First-principles data

Crystal	Space group	System	Method	Remark	Result
the gas-phase ion-pair formation e⁻ + AlMe2(CH2SiMe3) → AlMe(CH2SiMe3)⁺ (rearranged) + CH3⁻ + e⁻	-	-	PBE0-D3(BJ)//ωB97X-D3(BJ)	not checked against measurements	0 K thermochemical threshold energy 9.12 eV
beta-Si3N4	P63/m	Ti migration by the interstitial mechanism, path: the lowest for long-range travel along one line, charge +2	DFT (r2SCAN)	the supercell may bias an open shell's anisotropy; not checked against measurements	lowest principal component of the activation elastic dipole tensor, transition state minus the orientation average of the ground state (positive if the crystal expands) -3.7 eV; ΔP_2 (ΔP_1 ≤ ΔP_2 ≤ ΔP_3), principal values of the saddle-point elastic dipole minus the orientation-averaged ground-state dipole, positive = expansive -2.5 eV; largest principal value of the saddle-point elastic dipole tensor relative to the orientationally averaged ground-state dipole tensor (positive for lattice expansion) 6.5 eV
noncentrosymmetric orthorhombic Pca2₁ polymorph of Hf₀.₅Zr₀.₅O₂	-	(111) film at +3% biaxial strain, one quasi-random Hf16Zr16O64 cell, uniform polarization reversal with the polar and spacer layers swapping roles	r²SCAN+rVV10	another path to the same state is lower	transition-state cell volume normalized per cation site 36.03 Å^3; calculated bandgap (at the transition state) 5.07 eV
second transition state in the aqueous cleavage of the Zn-O bond of Zn(OH)(H2O)2-OSn(OH)3 (a cluster model of an oxide of In, Ga, Zn or Sn, such as IGZO or ITO) by HCl	-	3 further explicit waters, etchant at 1 mol/L, its parts already together, a path on which the metal first binds the new group; at this point: Zn-O breaks	ωB97M-V/SMD//B3LYP-D4	-	partial charge on the central Zn from IAO population analysis 1.53 e; leaving-oxygen IAO charge -0.94 e
gas-phase dissociative electron attachment e⁻ + MoCp(OH) → MoCp⁻ + OH	-	-	PBE0-D3(BJ)//ωB97X-D3(BJ)	not checked against measurements	0 K thermochemical threshold energy 4.26 eV
near-interface dangling-bond defect on a C atom bonded to three Si atoms, in SiO₂ on the polar (0001)/(000-1) surfaces of 4H-SiC	-	1.0 Å into the 4H-SiC from interface 2, the C face, (000-1), of 4H-SiC against SiO2	hybrid DFT (HSE06)	one site in one model; this method failed its lab check	thermodynamic charge-state transition energy (0/-1) measured from the valence band top of 4H-SiC 1.77 eV
YRh₃Si₂	Imma, orthorhombic	axes c < a < b	DFT (r2SCAN)	-	unit cell dimension a 7.134 angstrom; unit cell dimension b 9.571 angstrom; unit-cell edge length c 5.522 angstrom
Y-doped antipolar o-Hf₀.₅Zr₀.₅O₂ (Pbca), Y on 6.25% of cation sites, 1.56% compensating and 1.56% uncompensated V_O as fractions of O sites	-	stress-free, one quasi-random Hf15Zr15Y2O62 cell	r²SCAN+rVV10	not checked against measurements	smallest of the three pseudocubic lattice parameters 5.029 angstrom; intermediate pseudocubic lattice constant 5.081 angstrom; longest pseudocubic lattice parameter 5.251 angstrom
single N-for-O substitution in amorphous-phase In₂O₃	-	at an O site originally bonded to In at 2.06 Å, In at 2.13 Å, In at 2.21 Å, In at 2.44 Å, Fermi level at the conduction band minimum, against ½N2 and ½O2	DFT (r2SCAN)	a learned potential made the glass; not checked against measurements, and a related check on crystals missed; one site in one model	energy required to form the defect in charge state -1 4.50 eV
clean 2×1-reconstructed Si(001) surface	-	band of the symmetric Si-Cl stretch of Cl bonded to Si (mixed with the skeletal bend at SiH bonded to C and two Cl; one mode per cell) at the reacting site after the step SiH2Cl2(g) → SiHCl2* + H* (at the two atoms of one dimer (bare Si and bare C)), 2.4 nm² cell	DFT (PBEsol)	the product may have lower forms	ν̃_harm 494 cm^-1
zinc-blende GaAs	F-43m	O on As's site next to a vacancy of Ga, charge -2, atom: O with 3 Ga at 2.00 Å, part of the defect	PBEsol ΔSCF on r²SCAN geometries	such values missed their lab check; one k-point can split like atoms by about 0.3 eV; less sure, as charge may have moved towards the hole	O 1s XPS chemical shift vs. O on the As site (q = +1) -0.60 eV
Cl-terminated (1̄11) surface of monoclinic HfO₂ with 9.2 Cl atoms per nm²	-	reaction Hf(CH3CN)* + CH3CN(g) → Hf(CH3CN)2* at a top Hf atom (originally bonded to 4 O and 3 Cl), 1.31 nm² cell	rev-vdW-DF2//r²SCAN+rVV10	not checked against measurements; a state may be metastable; includes the strain of a crowded layer; may include a rearrangement of the surface	reaction energy of the ligand's uptake -0.54 eV